Calculated properties

| crystal | case | theory | remark | result |
|---|---|---|---|---|
| Si₀.₅Ge₀.₅(100)-(2×1) slab with one Cl adsorbed on each atom of the surface dimers | reaction Cl* + SiHCl3 → H* + SiCl4, A = 1.22 nm² per cell | ωB97M-V//r²SCAN+rVV10 | not checked against measurements; one random arrangement of the alloy | energy change of reaction from isolated reactants to adsorbed products -0.62 eV; net reaction energy with reactants and products at infinite separation -0.24 eV; desorption energy of the gaseous by-product 0.38 eV |
| otherwise H-covered 4H-SiC(000-1) with bilayer steps | reaction H(g) + SiH3* → SiH2* + H2(g) (abstraction by a radical) at a surface Si atom at a step's edge, a neighbouring Si bears H, 2.62 nm² cell | HSE06-D3(BJ)//r²SCAN+rVV10 | not checked against measurements | net reaction energy including product desorption, from separated reactants to separated products -0.78 eV; reaction energy to the adsorbed product state, referenced to the separated reactants, before desorption -0.85 eV; desorption energy of the gaseous product 0.06 eV |
| Re(0001) with a terrace Cl coverage of 1.0 nm⁻² | etch step *ReCl4 + *Cl → ReCl5(g) (the Re is an adatom, and takes Cl from the terrace), surface area of 1.05 nm² per cell | r²SCAN+rVV10 | not checked against measurements; the open-shell product is less sure | ΔE_rxn including desorption of the products 6.45 eV |
| Ti(0001) with a terrace Cl coverage of 3.4 nm⁻² | etch step *TiCl + *Cl → TiCl2(g) (the Ti is an adatom, and takes Cl from the terrace), surface area of 1.19 nm² per cell | RPBE//r²SCAN+rVV10 | not checked against measurements; its electronic state is in doubt; r2SCAN+rVV10's magnetism here may be an artefact; the open-shell product is less sure | ΔE_rxn including desorption of the products 3.46 eV; product desorption energy 3.52 eV; energy to desorb the gaseous product from its lowest-energy adsorbed form found 3.64 eV |
| bare W(110) | reaction [C6H13S]* + HfCl4 → Cl* + [C6H13S]HfCl3 at a full inhibitor layer of hexanethiol (bound by HexSH → C6H13S* + ½ H2; 6.1 per nm²), less one molecule per cell,, 1.48 nm² cell | optB88-vdW//r²SCAN+rVV10 | not checked against measurements; the reference layer relaxed to a lower form | net reaction energy with reactants and products at infinite separation 2.44 eV |
| the reaction Ru(chd)(CO)3* → Ru(CO)3* + chd* on Ru(10-11) | chd: 1,3-cyclohexadiene | optB88-vdW//rev-vdW-DF2 | this method puts whole depositions too far uphill; a ligand is bound by another atom than usual | reaction energy relative to isolated adsorbed species, without coadsorbate interactions -0.30 eV |
| a-Si₃N₄ with 4.3 NH₂/nm² and 4.3 NH/nm² | reaction N-H* + Hf(MeCp)2Me(OMe) → N-Hf(MeCp)2Me* + MeOH (Hf(MeCp)2Me(OMe) = methoxo(methyl)bis(methylcyclopentadienyl)hafnium) at a full inhibitor layer of acetylacetone (enol) (bound by Hacac + NH2* → C5H7O2* + NH3; 3.4 per nm²), less one molecule per cell,, A = 1.16 nm² per cell | r²SCAN+rVV10 | not checked against measurements; a spectator ligand has slipped on or left its metal; its edge-sharing tetrahedra may be unusually reactive; one patch of a glass that a learned potential made; the slab has a lower form | energy change of reaction from isolated reactants to adsorbed products 2.32 eV |
| methylated amorphous SiO2 (a model of SiOCH), with 2.8 Si-CH3 and 1.4 OH per nm² | reaction [C2H3O2]* + Ru(PhEt)(Et-chd) → [C2H3O2]Ru(PhEt)* + Et-chd (Ru(PhEt)(Et-chd) = (1-ethyl-1,4-cyclohexadiene)(ethylbenzene)ruthenium) at a full inhibitor layer of acetic acid (bound by AcOH + OH* → C2H3O2* + H2O; 0.7 per nm²), 1.45 nm² cell | r²SCAN+rVV10 | not checked against measurements; one patch of a glass that a learned potential made; the slab may have a lower form | net reaction energy with reactants and products at infinite separation 2.64 eV |
| cleavage of adsorbed CH₂ into adsorbed CH and one H adatom on the Si-terminated (021) face of TiSi₂ in the C49 structure (lattice constants ordered a < c < b) | - | RPBE//rev-vdW-DF2 | not checked against measurements | reaction energy relative to isolated adsorbed species, without coadsorbate interactions -0.23 eV |
| fluorinated (-111) surface of monoclinic HfO₂ with 18.3 F atoms per nm² | ligand transfer F* + BCl3 → Cl* + BFCl2, which hands Cl to a top Hf atom (originally bonded to 5 F and 3 O; already with 1 Cl in place of as many F), surface area of 1.31 nm² per cell | rev-vdW-DF2//r²SCAN+rVV10 | not checked against measurements; a surface atom is also pulled from its site; the starting surface has a lower form; the surface is metastable, as it has a lower form | reaction energy ΔE = E(separated products) − E(separated reactants) 0.02 eV; reaction energy to the adsorbed products, referenced to the separated reactants, excluding desorption -0.34 eV; product desorption energy 0.37 eV |
| surface reaction Si₃H₈_ad → SiH₃SiH₂SiH₂_ad + H_ad on Si-terminated MoSi₂(112) (tetragonal phase) in the presence of 12.1 coadsorbed O per nm² | in-plane cell area 1.24 nm² | optB88-vdW//rev-vdW-DF2 | not checked against measurements; the surface itself rearranges; the layer has a lower arrangement that the search missed; may include a further rebuilding of the surface | reaction energy relative to isolated adsorbed species, without coadsorbate interactions -0.12 eV |
| otherwise clean GaP(001) with the (2×4) mixed-dimer reconstruction | reaction C2H5* → H* + C2H4(g) (β-hydride elimination; the group's β H atom goes to a surface P atom that is bonded to its site) at the two atoms of one dimer (Ga-C2H5 and bare P), A = 2.36 nm² per surface cell | RPBE//r²SCAN+rVV10 | not checked against measurements | overall reaction energy, products separated 0.70 eV; reaction energy to the adsorbed products, before desorption 0.80 eV; desorption energy of the gaseous product -0.10 eV |
| amorphous InGaZnO₄ with 6.9 OH groups per square nanometer | reaction O-TaCl4* + H2O → O-TaCl3(OH)* + HCl (co-reactant's ligand exchange; following O-H* + TaCl5 → O-TaCl4* + HCl; the grafted Ta is bonded to one O and one OH of the surface), A = 1.16 nm² per surface cell | r²SCAN+rVV10 | not checked against measurements; one patch of a glass that a learned potential made | net reaction energy including product desorption, from separated reactants to separated products 0.11 eV; reaction energy to the adsorbed product state, referenced to the separated reactants, before desorption -0.32 eV; desorption energy of the gaseous product 0.44 eV |
| bond-breaking step that turns adsorbed AlHI into adsorbed AlI plus hydrogen adatom on Al/Ir-terminated IrAl(110) | - | optB88-vdW//rev-vdW-DF2 | this method puts whole depositions too far uphill; a bond is so stretched that an adsorbate may be little more than its pieces | reaction energy relative to isolated adsorbed species, without coadsorbate interactions -0.15 eV |
| AlBr₂* -> AlBr* + Br* on γ-TiAl(110) with Al termination | - | optB88-vdW//rev-vdW-DF2 | this method puts whole depositions too far uphill | reaction energy relative to isolated adsorbed species, without coadsorbate interactions 0.21 eV |
| amorphous Al₂O₃ surface bearing 7.2 OH groups per nm² | reaction O-H* + MoCl5 → O-MoCl4* + HCl, A = 1.11 nm² per cell | rev-vdW-DF2//r²SCAN+rVV10 | not checked against measurements; one patch of a glass that a learned potential made; other bonds change too; the slab has a lower form | energy change of reaction from isolated reactants to adsorbed products -1.81 eV; net reaction energy with reactants and products at infinite separation -1.32 eV; desorption energy of the gaseous by-product 0.48 eV |
| reaction H2O* + O* → 2 OH* on Mo(110) precovered with 10.7 O per nm² | in-plane cell area 1.12 nm² | RPBE//rev-vdW-DF2 | not checked against measurements; the layer rearranges into a lower form than its reference; the layer has a lower arrangement that the search missed | reaction energy relative to isolated adsorbed species, without coadsorbate interactions -0.25 eV |
| bond-breaking step that turns adsorbed CH₂CH into adsorbed CH₂C plus hydrogen adatom on N/Ti-terminated TiN(100) | - | RPBE//rev-vdW-DF2 | not checked against measurements | reaction energy relative to isolated adsorbed species, without coadsorbate interactions 1.15 eV |
| reaction AlI* → Al* + I* on Al/Ni-terminated NiAl(110) precovered with 10.7 O per nm² | in-plane cell area 0.94 nm² | RPBE//rev-vdW-DF2 | this method puts whole depositions too far uphill; the surface itself rearranges | reaction energy relative to isolated adsorbed species, without coadsorbate interactions 1.48 eV |
| silicon oxycarbide (amorphous, 9 at% C, 0 at% H, model formula Si₄₂C₁₀O₆₄) | reaction Si-O + NH3 → Si-NH2 + H-O of one molecule with one Si-O bond, for one representative 1.66 Å Si–O bond, attacked Si coordinated by 3 O and 1 C, leaving O by 2 Si, Si–O–Si angle 129° | PBE0-D3(BJ) on r²SCAN+rVV10 geometries | the same calculation in r2SCAN+rVV10 missed its lab check on reaction energies; the glass is a bond-switching model | energy of the product minus that of the free molecule plus the empty glass 0.86 eV |
| clean copper (111) surface | reaction Zr(NMe2)4 → Zr(NMe2)3* + NMe2* (Zr(NMe2)4 = tetrakis(dimethylamido)zirconium), A = 0.88 nm² per cell | rev-vdW-DF2//r²SCAN+rVV10 | not checked against measurements | energy of the adsorbed products relative to the separated reactants, with surface annealing -1.24 eV |
| bond scission of adsorbed HCHO that gives CH₂* and O* on iridium (211) | - | RPBE//rev-vdW-DF2 | not checked against measurements | reaction energy relative to isolated adsorbed species, without coadsorbate interactions -0.66 eV |
| dissociation of adsorbed Co(CH₃CH(CH₂)NC(CH₃)NCH(CH₃)CH₃) into adsorbed Co and adsorbed CH₃CH(CH₂)NC(CH₃)NCH(CH₃)CH₃ on Al/Co-terminated CoAl(110) | - | RPBE//rev-vdW-DF2 | this method puts whole depositions too far uphill; the program warned about an electronic state; may include the slab's own magnetism | reaction energy relative to isolated adsorbed species, without coadsorbate interactions 0.29 eV |
| AlN in non-crystalline form | reaction Al-N + H2 → Al-H + H-N of one molecule with one Al-N bond, average of 3 typical bonds | PBE0-D3(BJ) on r²SCAN+rVV10 geometries | the same calculation in r2SCAN+rVV10 missed its lab check on reaction energies; a learned potential made the glass; the search is unsure in glasses with a metal; many such bonds gave no path; at some sites the attacked bond doesn't fully break; at some sites it includes a lasting rearrangement of the glass | energy of the product minus that of the free molecule plus the empty glass 0.75 eV |